Simulation summary

compound & symmetry & case & functional & remark & result \\
\hline
a-Al₂O₃ with chemisorbed Mo(NMe2)3 (OH: 7.2 nm⁻², bound through O, formed from Mo(NMe2)4 + O-H* with HNMe2 released) & - & reaction Mo(NMe2)3* + H2 → MoH(NMe2)2* + HNMe2, in-plane cell area 1.11 nm², pressure of the gas 10 Pa & transition-state theory on HSE06-D3(BJ)//r2SCAN+rVV10 & not checked against measurements; a spin crossing wasn't calculated; a structure isn't fully relaxed; one patch of a glass that a learned potential made; the path was followed in a higher electronic state; the precursor's own reaction is doubtful; the slab has a lower form & log10 of the reverse rate constant in s⁻¹ (250 °C) -1.2; log10 of the reaction probability per collision (250 °C) -9.0 \\
amorphous multicomponent oxide with In, Ga and Zn cations in a mole ratio of 1:1:2 & - & In atom (with a share of the trapped electrons; neighbours O at 2.09, 2.12 and 2.28 Å; nearest metal Zn at 2.53 Å; 2.9 Å from the defect) at interstitial H (charge -1; as a hydroxyl; nearest metals Zn at 2.6 Å, Zn at 2.6 Å, Ga at 2.6 Å, Ga at 2.6 Å and In at 2.9 Å) & r2SCAN meta-GGA & a learned potential made the glass; metals trap two of the electrons, and in HSE06 such forms are almost never as stable as charge +1; includes a lasting rearrangement of the glass & gain of s electrons in the atom's sphere (relative to the same atom without the defect) 0.20 \\
Cu₂O(100) surface bearing 5.6 bridging OH groups per nm², representing the native oxide of copper & - & reaction aniline → NHPh* + H* (by N-H scission), A = 1.43 nm² per cell & r2SCAN+rVV10 & not checked against measurements & reaction energy (from the separated reactants to the adsorbed products) -0.92 eV \\
gaseous Sn(GeH3)Cl3 & - & - & PBE0-D3(BJ) & - & Sn-Ge distance (centre to ligand) 2.598 Å; Sn-Cl distance (centre to ligand) 2.319 Å; intrinsic atomic orbital charge on the central Sn 1.05 e; Bader charge on the central Sn 1.56 e \\
beta-Si3N4 & P63/m & Er on Si's site, charge -1, no free-carrier scattering, 1e20 defects/cm³, averaged over directions & HSE06 (partly with r2SCAN force constants) + T-matrix and Boltzmann transport & the same calculation in r2SCAN missed its lab check on dopants that give free carriers; the defect's scattering is probably a little low; this method makes the pure crystal's conductivity far too high & lattice thermal conductivity at 300 K (with only the defect's force-constant change) 72.4 W/(m K) \\
H₂O on Ru(0001) & - & - & optB88-vdW//rev-vdW-DF2 & the same calculation in rev-vdW-DF2 missed its lab check on binding energies & harmonic free energy of adsorption at 10 Pa (200 °C) 0.45 eV; harmonic free energy of adsorption at 10 Pa (300 °C) 0.65 eV; harmonic free energy of adsorption at 10 Pa (400 °C) 0.85 eV \\
NH₃ adsorbed on Mo(111) & - & in-plane cell area 1.2 nm² & rev-vdW-DF2 & at best metastable in rev-vdW-DF2 & mean adsorption energy per adsorbate (negative if bound) (10.0 per nm²) -0.55 eV \\
a-InGaZnO₄ at a low density of 5.24 g/cm³ & - & O atom (bonded to 3 In; 2.79 Å from the defect) at an O vacancy holding one H (charge +1; as H on metal; the missing O was bonded to 2 In and 1 Ga; nearest metals In at 2.0 Å, Ga at 2.0 Å, In at 2.1 Å, Ga at 3.0 Å and In at 3.5 Å) & r2SCAN meta-GGA & not checked against measurements; a learned potential made the glass; without the cell's charged background, about 0.2 eV higher per unit of positive charge; with the core hole its sign may differ & initial-state O 1s binding-energy shift (relative to its element's mean in the defect-free film) -0.54 eV; initial-state O 1s binding-energy shift (relative to the same atom without the defect) -0.05 eV \\
cubic MgO (210) slab model (rock salt, Fm-3m, 16 cation layers, no substrate) & - & 4 adsorbed H₂O per face in a 2×1 cell (39 Å²) & r2SCAN+rVV10 & not checked against measurements & mean bond length in cation layer 1 (counted from the surface, mean of both faces) 2.084 Å; mean bond length in cation layer 2 (counted from the surface, mean of both faces) 2.098 Å; mean bond length in cation layer 3 (counted from the surface, mean of both faces) 2.088 Å; mean bond length in cation layer 4 (counted from the surface, mean of both faces) 2.083 Å; mean bond length in cation layer 5 (counted from the surface, mean of both faces) 2.099 Å; mean bond length in cation layer 6 (counted from the surface, mean of both faces) 2.094 Å \\
β-CSi & - & P replacing Si paired with a vacancy on the C sublattice, 3C polytype, charge +2, C3v symmetry & PBEsol at r2SCAN's lattice & - & mean distance from P to 3 C neighbours (for the defect's P) 1.825 Å \\
rutile-type TiO₂ with 1 Al and 1 Sb substituted on the Ti sublattice per 16-formula-unit cell & - & lowest arrangement found, stress-free, space group Fmm2, the ideal rutile cell's axes a ≤ b, single domain at 0 K and fixed strain & r2SCAN+rVV10 with PBEsol's Born charges and ε∞ & this method missed its lab check; functionals disagree over twofold along one direction; the cell is polar, so this may be a frozen ferroelectric's response; undoped rutile TiO2 comes out much too soft & mean static permittivity 204; static permittivity along a 172; static permittivity along b 172; static permittivity along c 266 \\
clean Ru(0001) vs. amorphous HfO₂ with 6.7 OH/nm² & - & initial uptake of HfCl4 after the inhibitor C6H6 (100 Pa; a full layer wherever it stays), P_prec = 10 Pa & transition-state theory on optB88-vdW//r2SCAN+rVV10 (no better than guessing on published processes) & r2SCAN+rVV10 missed its lab check on sticking probabilities; first steps on ideal surfaces, not a film's selectivity; one patch of a glass that a learned potential made; the limits are for a further step that takes 1 s or no time; this approach missed its lab check on selectivity; uptake on HfO2 may be too high; uptake on Ru(0001) is rough & lower limit of log10 of the uptake rate on Ru(0001) over that on HfO2 (150 °C) -18.7; upper limit of log10 of the uptake rate on Ru(0001) over that on HfO2 (150 °C) -10.9 \\
CuMg₂ & Fddd & r2SCAN-relaxed structure, a < b < c & DFT (PBEsol) & - & ballistic conductance per area (across the (001) plane) 0.511 ×10¹⁵ S/m²; ballistic conductance per area (across the (100) plane) 0.624 ×10¹⁵ S/m²; ballistic conductance per area (across the (010) plane) 0.575 ×10¹⁵ S/m²; ballistic conductance per area (across the (110) plane) 0.601 ×10¹⁵ S/m²; ballistic conductance per area (across the (101) plane) 0.618 ×10¹⁵ S/m²; ballistic conductance per area (across the (011) plane) 0.557 ×10¹⁵ S/m² \\
1T-SnS₂ (monolayer, free-standing), defect: Pt adatom & - & - & rev-vdW-DF2 & - & most stable charge with Fermi level in mid gap 0.00 e \\
bulk MgF2 & P42/mnm & etch reaction MgF2(s) + 2 CH4(g) → Mg(CH3)2(g) + 2 HF(g) & RPBE//r2SCAN+rVV10 & only r2SCAN+rVV10 has a lab check's verdict & overall reaction energy per atom removed 7.09 eV \\
alpha-quartz O₂Si & P3₂21 & Mg replacing Si paired with N replacing O, charge -1, spin 1, about C1 symmetry, nucleus: O with 2 Si at 1.60 to 1.62 Å, 2.69 Å from the atom with the most spin & HSE06 hybrid DFT & - & isotropic ¹⁷O hyperfine coupling a -1.23 MHz; axial ¹⁷O hyperfine coupling b (A∥ = a + 2b) -2.80 MHz; quadrupole coupling eQVzz/h of ¹⁷O -5.19 MHz; field-gradient asymmetry η 0.32; net spin on the atom (in its Voronoi cell) 0.033 electrons; net s spin on the atom (in its PAW sphere) 0.001 electrons \\
the aqueous reaction HBr + In(OH)2(PH2)(H2O) → PH3 + InBr(OH)2(H2O) & - & undissociated molecules at 1 mol/L in pure water, no explicit solvent & r2SCAN-D4/SMD//B3LYP-D4 & checked against only a few measurements & Gibbs energy of reaction at 25 °C -78.4 kJ/mol \\
platinum adatom on the silicon-terminated (110) face of Pt₂Si in the I4/mmm structure & - & unreconstructed, termination with the lowest surface energy & RPBE & not checked against measurements & effective formation energy (against the bulk, stoichiometric crystal at 300 °C) 0.59 eV \\
zincblende Ge₀.₅Si₀.₅ & - & C replacing Ge, ordered cell, neutral defect & r2SCAN meta-GGA & - & distance from C to Si (the 4 nearest Si) 2.02 Å; stretching force constant between C and Si (the 4 nearest Si) 4.8 eV/Å² \\
the aqueous cleavage of the Si-N bond of Si(OSiH3)2(OH)-NHSiH3 (a cluster model of silicon oxynitride) by HF with H3O⁺ & - & 3 further explicit waters, etchant at 1 mol/L, its parts already together, associative path & LC-ωPBE-D3(BJ)/SMD//B3LYP-D4 & this method missed its lab check & Gibbs energy of the reactant complex relative to the separated reactants (25 °C) 17.4 kJ/mol; Gibbs energy of the first transition state relative to the separated reactants (Si-F forms and H transfer, 25 °C) 32.1 kJ/mol; Gibbs energy of the intermediate relative to the separated reactants (adduct, 25 °C) -13.1 kJ/mol; Gibbs energy of the second transition state relative to the separated reactants (Si-N breaks, 25 °C) 11.3 kJ/mol; Gibbs energy of the product complex relative to the separated reactants (25 °C) -52.8 kJ/mol \\
am-HfO₂ with 6.7 F per nm² of surface & - & reaction HfBr4* → Hf vacancy + HfBr4(g) at a top Hf atom (originally bonded to 5 F and 1 O), surface area of 1.19 nm² per cell & HSE06-D3(BJ)//r2SCAN+rVV10 & not checked against measurements; a state may be metastable; one patch of a glass that a learned potential made; the surface is metastable, as it has a lower form & desorption energy of the etch product 4.31 eV \\
(101̄4) facet of MnCl₂ & - & reaction Mn* + 2 Cl* + 2 PMe3(g) → Mn vacancy + MnCl2(PMe3)2(g) at a top Mn atom (originally bonded to 5 Cl), surface area of 1.58 nm² per cell & r2SCAN+rVV10 & not checked against measurements & overall reaction energy per atom removed 0.55 eV \\
gas-phase ligand exchange between Ir(CH₂CHCH₂)(CO)₃ and BH₃ to form IrH(CO)₃ and BH₂CH₂CHCH₂ & - & - & r2SCAN-D4//ωB97X-D3(BJ) & not checked against measurements; a lower saddle may exist & activation enthalpy at 298 K (from separated reactants, singlet path) 27.5 kJ/mol \\
bare TiN(100) slab & - & reaction RuCp2 → C10H9Ru* + H* (by C-H scission, on the surface's metal atoms; RuCp2 = bis(cyclopentadienyl)ruthenium) at a full inhibitor layer of aniline (bound by aniline → C6H6N* + ½ H2; 4.5 per nm²), less one molecule per cell,, in-plane cell area 1.78 nm², pressure of the gas 10 Pa & transition-state theory on rev-vdW-DF2//r2SCAN+rVV10 & not checked against measurements; an unconfirmed saddle; with estimated vibrations & Arrhenius activation energy of the reaction from the adsorbed state (250 °C) 1.06 eV; log10 of the rate constant of the reaction from the adsorbed state in s⁻¹ (250 °C) 2.6; log10 of the reaction probability per collision (250 °C) -3.8 \\
gaseous Mo(O)MeCl & - & name: chloro(methyl)oxomolybdenum & binary-encounter-Bethe (BEB) theory on Hartree-Fock orbitals with an ωB97M-V threshold & not checked against measurements; Hartree-Fock's electronic state may differ from DFT's & electron-impact ionization rate coefficient (Maxwellian electrons, kT = 2 eV) 2e-16 m³/s; electron-impact ionization rate coefficient (Maxwellian electrons, kT = 3 eV) 1.8e-15 m³/s; electron-impact ionization rate coefficient (Maxwellian electrons, kT = 5 eV) 1.3e-14 m³/s; electron-impact ionization rate coefficient (Maxwellian electrons, kT = 10 eV) 7.4e-14 m³/s \\
polar orthorhombic (Pca21) HfO2 with Co on 6.25% of the cation sites and compensating vacancies on 3.12% of the O sites & - & stress-free, one quasi-random Hf30Co2O62 cell, uniform polarization reversal with oxygen crossing the cation planes, through Pbcm & DFT (PBEsol) & the same calculation in r2SCAN+rVV10 missed its lab check; real films switch at far lower fields & intrinsic coercive field from the path's steepest slope (forward) 16.8 MV/cm; intrinsic coercive field from the path's steepest slope (backward) 16.9 MV/cm \\
gas-phase dissociation GaMe2(CH2tBu)⁺ → GaMe(CH2tBu) + CH3⁺ & - & - & ωB97M-V//ωB97X-D3(BJ) & not checked against measurements & dissociation energy at 0 K 4.93 eV \\
gas-phase reaction SiF3(dmp) → SiF3 + dmp & - & dmp: 3-dimethylaminopropyl & r2SCAN-D4//PBE0-D3(BJ) & not checked against measurements & bond dissociation enthalpy at 298 K 399.4 kJ/mol \\
loss of one H atom from adsorbed SiHF to the Ir(111) surface, leaving SiF* and H* & - & - & RPBE//rev-vdW-DF2 & not checked against measurements & reaction energy (each species adsorbed separately) -0.78 eV \\
diamond-cubic Ge & Fd3̄m & F in an interstitial position paired with H in an interstitial position, at the measured lattice, charge 0, C3v symmetry, atom: the defect's F, with 1 Ge as neighbours & r2SCAN meta-GGA & the structure may be metastable in r2SCAN & on-site force constant (stiffest axis, with all other atoms held) 12.2 eV/Å²; on-site force constant (middle axis, with all other atoms held) 4.04 eV/Å²; on-site force constant (softest axis, with all other atoms held) 4.01 eV/Å² \\
reaction TiF4* + Si* → TiF3* + SiF* on Si-terminated C54-TiSi2(111) precovered with 8.8 Si per nm² & - & in-plane cell area 1.36 nm² & rev-vdW-DF2 & this method missed its lab check on clean surfaces' barriers; the barrier may be too low, as DFT didn't follow the whole path; DFT didn't follow the whole path & activation barrier from the separately adsorbed reactants 0.28 eV; reverse activation barrier from the separately adsorbed products 0.43 eV \\
gas-phase ion-pair formation e⁻ + Mo(iPrCp)2H2 → Mo(iPrCp)2H⁺ (rearranged) + H⁻ + e⁻ & - & - & r2SCAN-D4//ωB97X-D3(BJ) & not checked against measurements; a ground state's spin is unsure & thermochemical threshold energy at 0 K 7.88 eV \\